Calculated properties

formula; space group; case; method; remark; result
β-Ga2O3; C2/m; Na on Ga's site, on the 4i site with 6 O neighbours at a mean 1.99 Å; HSE06 hybrid DFT; -; "no-phonon line energy for electron trapping by the defect in charge state -1 2.78 eV; relaxation energy for electron capture in charge state -1 1.23 eV; mean phonon energy Eph for capture of an electron by the -1 charge state 54 meV; lower bound on the electron–phonon coupling strength (Huang–Rhys S) for electron capture at defect charge -1 23.0; classical energy barrier to non-radiative electron capture by the defect in charge state -1 0.49 eV; Eem (radiative e⁻ capture, initial charge -1) 1.55 eV"
H interstitial near the amorphous HfO2/amorphous InGa3Zn2O8 interface; -; z = 6.0 Å into a-HfO2 (z = 0 at interface 2), nearest bonded atoms 1 O at q = +1 and 2 Hf at q = -1; HISS; "one site in one model; not converged with the cell's size; the same calculation in HSE06 missed its lab check"; effective electron correlation energy, U_eff, of the defect in charge state 0 -4.13 eV
ZrO2 (amorphous); -; reaction Zr-O + NH3 → Zr-NH2 + H-O of one molecule with one Zr-O bond, one site chosen for a low-lying transition state, bond length 2.03 Å, 7 O on the attacked Zr, 3 Zr on the leaving O at 106° and 110° to the bond, molecule alongside prior to reaction; r2SCAN+rVV10; "a learned potential made the glass; other bonds change too"; "d(Zr–O) between the attacked and leaving atoms 2.06 angstrom; interatomic distance from the attacked Zr center to the N of the reacting molecule 3.16 angstrom; N(molecule)–H(transferred) distance 1.03 angstrom; O···H distance (leaving atom to transferred atom) 1.83 angstrom"
β-SiC; -; Cl at the C position; r2SCAN with HSE06 band edges + a hydrogenic model with r2SCAN's band mass; -; "charge-state transition level (+1/0) referenced to the VBM 2.19 eV; charge-state transition level (+1/0) under the CBM 0.04 eV"
adsorbed TaF5 on clean NiAl(110); -; associative (non-dissociative) adsorption at 1.08 nm⁻²; r2SCAN+rVV10; "this method missed its lab check; counts from the monomer, though the vapour can be largely dimers"; electronic adsorption energy ΔE_ads, exothermic negative -1.70 eV
the reaction H2* → 2 H* on Si-terminated tetragonal MoSi2(112) precovered with 9.7 H per nm²; -; 1.24 nm² cell; r2SCAN+rVV10//rev-vdW-DF2; "not checked against measurements; the surface itself rearranges"; reaction energy with each species adsorbed separately -0.04 eV
O-substituted monolayer MoS2 with 5.7 S atoms per nm² replaced; -; removal of one surface atom as MoO3(g), surface area of 1.40 nm² per cell; r2SCAN+rVV10; "not checked against measurements; an upper bound"; energy cost of removal at the easiest site found, with any ligands abstracted from the surface 12.44 eV
Ge(OH) + Cl⁻ channel of DEA to gaseous GeCl(OH); -; -; B2GP-PLYP-D3(BJ)//ωB97X-D3(BJ); not checked against measurements; thermochemical reaction threshold ΔE(0 K) 0.75 eV
α-Ca; -; -; RPBE + Boltzmann transport with electron-phonon scattering; the same calculation in r2SCAN missed its lab check on Hall coefficients for a constant mean free path; "ordinary low-field Hall coefficient RH at 295 K (negative for electrons) -3.05 ×10⁻¹⁰ m³/C; phonon-limited Hall mobility μH at 295 K 46 cm²/Vs"
HF attack on a Si(OSiH3)2(OH)-OH cluster representing SiO2 with Si–O bond rupture in aqueous medium; -; plus 3 explicit H2O, etchant conc. 1 M, proceeding associatively; LC-ωPBE-D3(BJ)/SMD//B3LYP-D4; "this method missed its lab check; the change with temperature is unreliable"; lg(k/s⁻¹) per bond from Eyring theory at 80 °C and c(etchant) = 1 mol/L 2.8
gas-phase DEA process e⁻ + Co(NH2) → Co + NH2⁻; -; -; PBE0-D3(BJ)//ωB97X-D3(BJ); not checked against measurements; thermochemical reaction threshold ΔE(0 K) 2.17 eV
zinc blende AlN with Zn on 33.3% of the cation sites and Ta on 16.7% of the cation sites; -; stress-free, one quasi-random Al24Zn16Ta8N48 cell; r2SCAN+rVV10; not checked against measurements; energy relative to the wurtzite phase 48.1 meV per formula unit
elementary step N2H4* + * → NH2NH* + H* on W(110); -; -; RPBE//rev-vdW-DF2; not checked against measurements; reaction energy with each species adsorbed separately -1.22 eV
the aqueous equilibrium [Zr(OH)4(H2O)2] + C2H6O2 ⇌ [Zr(C2H5O2)(OH)3(H2O)] + 2 H2O; -; ligand, in any protonation state: ethylene glycol; PBE0-D3(BJ)/SMD//B3LYP-D4 with 12 explicit outer waters; not checked against measurements, and ωB97M-V/SMD's mean absolute error on binding constants is 1.8 log units; base-10 logarithm of the equilibrium constant at 25 °C 2.3
CuAl2; I4/mcm; Zn on Al's site; r2SCAN meta-GGA; -; "relaxation volume in a 192-site supercell -0.8 Å3; shortest defect–Cu distance 2.57 angstrom; QTAIM charge of the Zn defect atom -0.07 e"
gas-phase dissociative electron attachment e⁻ + Mg(OH)(OEt) → Mg(OH) + OEt⁻; -; -; PBE0-D3(BJ)//ωB97X-D3(BJ); not checked against measurements; thermochemical reaction threshold ΔE(0 K) 2.28 eV
HfZrO4; Pc; Cu on Hf's site, an ordered alloy, in its lowest form at each charge; DD-r2SCAN; not checked against measurements; "charge-state transition level (-1/-2) referenced to the VBM 1.88 eV; linear pressure coefficient of ε(-1/-2) − E_VBM 18 meV/GPa; rate of change with pressure of EC − ET for the (-1/-2) level -4 meV/GPa"
electron-impact cracking of MoOCl2 gas to MoOCl⁺ + Cl + 2e⁻; -; -; B2GP-PLYP-D3(BJ)//ωB97X-D3(BJ); not checked against measurements; thermochemical reaction threshold ΔE(0 K) 12.65 eV
OSG network (SiCOH) of composition Si30C10O55H30 with a third as many CH3 groups as silicon atoms; -; reaction Si-CH3 + H2 → Si-H + CH4 of one molecule with one Si-CH3 bond, one bond chosen for a low TS, 1.84 Å long, coordination 3 O + 1 C at the attacked Si and 3 H + 1 Si at the leaving C, angles to the bond at that C 109°, 110°, 115°; r2SCAN on r2SCAN+rVV10 geometries; "not checked against measurements; the glass is a bond-switching model"; encounter complex energy relative to the infinitely separated molecule and glass 0.00 eV
a single Ru adatom on Ru(0001) with Cr in a quarter of its top layer; -; -; GGA-PBEsol; "functionals disagree on its spin; the added element's arrangement is assumed"; "adatom–Ru bond length (shortest) at the lowest-barrier diffusion transition state 2.30 angstrom; elevation above the unadsorbed surface's outermost atom at the activated state of the easiest hop 1.74 angstrom; net atomic charge from Bader analysis at the saddle of the easiest hop -0.17 e; abs(ms) of the adatom from Hirshfeld partitioning, saddle point of the lowest-barrier hop 0.10 Bohr magnetons"
SrPb; Cmcm; axis convention c < a < b; r2SCAN + Boltzmann transport with electron-phonon scattering; this method missed its lab check; "ρph along the a axis at 295 K 34.1 micro-ohm cm; electron-phonon resistivity at 295 K along [010] 73.3 micro-ohm cm; phonon-limited electrical resistivity along c at 295 K 26.3 micro-ohm cm; electron-phonon resistivity ρe-ph at 295 K (inverse of the orientationally averaged conductivity) 37.0 micro-ohm cm; carrier mean free path of the electrons at 295 K, as the ρλ product over the electron-phonon resistivity 9.68 nm"
F on O's site in amorphous In-Ga oxide (In:Ga = 1:5); -; at an O site originally bonded to Ga at 1.82 Å, Ga at 1.85 Å, In at 2.13 Å, Fermi level at the conduction band minimum, against ½F2 and ½O2; HISS; "a learned potential made the glass; not checked against measurements; one site in one model; includes a lasting rearrangement of the glass"; E^f (q = -1) 0.78 eV
clean Al(111) surface; -; "O atom (in Cl3MoO; bonded to Mo) of the adsorbed product of the step MoOCl4 → MoOCl3* + Cl*, adsorbed at an areal density of 0.91/nm²"; r2SCAN ΔSCF on r2SCAN+rVV10 geometries; "its lab check passed, but had no case like this; the product may have lower forms"; Fermi-referenced O 1s XPS binding energy calibrated to a single measured peak 529.98 eV
Si; -; substitutional Sc dopant, global-minimum configuration found for each charge state; DD-r2SCAN; -; "defect relaxation volume in charge state -1 at EF = E_VBM 15.0 Å3; charge-state -1 relaxation volume, Fermi level pinned to the conduction band edge 17.8 Å3; change in formation energy per unit tensile biaxial strain in the (001) plane for charge state -1 with the Fermi level at the valence band maximum -118 meV/%; rate of change of formation energy with axial tensile strain, stress applied along [110] only, charge -1, electron chemical potential at the valence band maximum -55 meV/%"
amorphous InGaZnO4; -; "O atom (neighbours Zn at 1.87 Å (which has 4 O), Zn at 1.87 Å (3 O), In at 2.05 Å (5 O); 2.54 Å from the defect) at an O vacancy (charge +2; the missing O was bonded to 1 In, 1 Ga and 1 Zn; nearest metals In at 2.1 Å, Zn at 2.2 Å, Ga at 2.4 Å, Zn at 2.9 Å and Zn at 3.0 Å)"; r2SCAN ΔSCF; "not checked against measurements; a learned potential made the glass; without the cell's charged background, about 0.2 eV higher per unit of positive charge"; O 1s chemical shift in binding energy, referenced to the average of all O sites in the defect-free film -0.30 eV
P substituting for W at the (103)[010] symmetric tilt grain boundary in C11b WSi2; -; one solute atom per 1.00 nm²; r2SCAN meta-GGA; not checked against measurements; segregation energy at the most stable site, relative to a substitutional site in bulk WSi2 (negative = favorable segregation) -1.57 eV
Mg-substituted polar orthorhombic HfO2 with Mg on 3.12% of cation sites and 1.56% of the O sites vacant to compensate it; -; zero stress, single Hf31MgO63 SQS, homogeneous polarization switching via the tetragonal phase; r2SCAN+rVV10; "this method missed its lab check; real films switch at far lower fields"; "Ec (intrinsic, max. path slope, forward) 17.1 MV/cm; backward-switching intrinsic Ec, from the steepest gradient of the energy–polarization path 14.3 MV/cm"
surface-bound SiClCH3 on silicon-terminated TaSi2(10-12); -; -; rev-vdW-DF2; this method missed its lab check; ΔE_form (ref. CH4(g), SiH4(g), HCl(g), H2(g)) -1.22 eV
amorphous indium gallium zinc oxide with an atomic ratio of In:Ga:Zn = 1:2:1; -; "Zn atom (bonded to 4 O; 3.50 Å from the defect) at an O vacancy (charge +2; the missing O was bonded to 3 Ga; nearest metals Ga at 2.5 Å, Ga at 2.6 Å, Ga at 2.8 Å, Zn at 3.5 Å and Ga at 3.6 Å)"; LAK on r2SCAN geometries; "such values missed their lab check; a learned potential made the glass; includes a lasting rearrangement of the glass; the sign means little, as η is near 1"; C_Q (e²qQ/h) of ⁶⁷Zn -13.0 MHz
Al3Ta; I4/mmm; atomic site-swapping disorder, D0₂₂ structure, long-range order parameter S = 0.00, with 1 for perfect order and 0 for a random alloy; GGA-PBEsol; a cell changed shape, which a film might not allow; "g(EF), electronic density of states per atom at the Fermi level 0.48 states/(eV atom); energy per atom relative to the perfect crystal 0.210 eV/atom"
amorphous HfO2 with 6.7 OH/nm²; -; "reaction [CH3O3S]* + Hf(NMe2)4 → NMe2* + [CH3O3S]Hf(NMe2)3* (Hf(NMe2)4 = tetrakis(dimethylamido)hafnium) at a full inhibitor layer of methanesulfonic acid (bound by MeSO3H + OH* → CH3SO3* + H2O; 4.2 per nm²), A = 1.19 nm² per cell"; r2SCAN+rVV10; "not checked against measurements; in the adsorbed product the ligand only bridges to the surface; one patch of a glass that a learned potential made"; reaction energy from the separated reactants to the adsorbed products 0.62 eV
transfer of one Cl atom from SiCl2N(C(CH3)(NCH(CH3)2))(CH(CH3)2)* to the Si-terminated CoSi2(111) surface, leaving SiClN(C(CH3)(NCH(CH3)2))(CH(CH3)2)*; -; -; optB88-vdW//rev-vdW-DF2; the same calculation in rev-vdW-DF2 missed its lab check; activation energy (Ea) relative to the adsorbed reactant state 0.53 eV